Calculated properties

Formula; Case; Theory; Remark; Result
vapor-phase ligand metathesis of RuH2(O)F2 with AlH3 giving RuH3(O)F and AlH2F; -; ωB97X-D3(BJ); a species has a lower, rearranged form; "internuclear separation of the reacting Ru–F bond in the first reactant 1.87 Å; MBO of the reacting Ru–F bond in reactant 1 0.75; Hirshfeld partial charge on the Ru atom of the first reactant 0.75 e"
reactant complex (RC) for the abstraction RuF5(g) + GeH3(g) → RuF4(g) + GeH3F(g); quintet; ωB97X-D3(BJ); -; "Ru-F internuclear distance for the bond broken in going from reactants to products 1.86 Å; Mayer bond order (MBO) of the Ru–F bond cleaved during the reaction 0.78; r_Ge–F (bond formed during the reaction) 2.77 Å; bond order (Mayer) of the Ge–F bond formed on going from reactants to products 0.04"
protonolysis reaction RuF5(g) + HCl(g) → RuClF4(g) + HF(g); -; ωB97X-D3(BJ); -; "internuclear separation of the reacting Ru–F bond in the first reactant 1.83 Å; MBO of the reacting Ru–F bond in reactant 1 0.89; Hirshfeld partial charge on the Ru atom of the first reactant 1.02 e; length of the reacting H–Cl bond in the second reactant 1.28 Å; MBO of the reacting H–Cl bond in reactant 2 0.99"